DFT results

[r2SCAN] NbP [P-6m2], -0.75% biaxial strain in the (10-10) plane: density of states within about 0.2 eV of the Fermi energy = 0.247 states/eV per atom, average vF = 3.415 10⁵ m/s, elastic strain energy = 2.334 meV atom⁻¹, mean in-plane stress σ∥ (positive = tensile) = -2.882 GPa
[GW (G₀W₀@PBE)] scandium tantalate [P-4m2], 4.5 GPa: calculated Eg^dir = 4.270 eV
[MACE-MPA-0+D3(BJ) (machine-learned potential)] CSi3O8 [C2]: lowest zone-center optical phonon frequency (negative if imaginary) = 74.20 cm⁻¹
[RPBE] GeSnO3 [Amm2] (remark: doubtful: it includes the strain energy of another functional's geometry): ΔEf = -1.0 eV/atom
[r2SCAN] AgCu4Al5 [C2/m], +3.6% uniaxial strain along [010]: V/N = 15 Å³/atom
[GLLB-SC] SnSi4Ge5 [I-4]: reciprocal of the direction-averaged inverse hole effective mass = 0.143 m_0
[PBE0@PBE] Mg4HfSnO8 [P2/m]: calculated energy band gap = 6.0 eV
[r2SCAN+rVV10] cubic perovskite GeTiO3: V/N = 11 Å³/atom
[LDA] Ga2AlAs3 [Imm2], +2% biaxial strain in the (001) plane, other dimensions held: elastic strain energy = 8.947 meV atom⁻¹, mean in-plane stress σ∥ (positive = tensile) = 3.079 GPa
[r2SCAN] In2GaAlSe6 [P-6m2] (remark: doubtful: it includes the strain energy of another functional's geometry): ΔEf = -0.6 eV/atom
[revPBE] Sc3InN4 [R-3m]: ΔEf = -1.4 eV/atom
[PBEsol] CdZnO2 [P3m1]: V/N = 14 Å³/atom
[MEAM (force field)] hexagonal close-packed palladium, applied [1-100]–[0001] shear of +2.25%: lowest zone-center optical phonon frequency (negative if imaginary) = 85.22 cm⁻¹
[PBE+U] RuOS [Cmmm]: calculated energy band gap = 0.0 eV
[PBEsol] TiCoAl2 [Fm-3m], 4.5 GPa: V/N = 13 Å³/atom
[PBEsol] PdPt2 [Immm]: density of states within about 0.2 eV of the Fermi energy = 1.839 states/eV per atom, average vF = 3.264 10⁵ m/s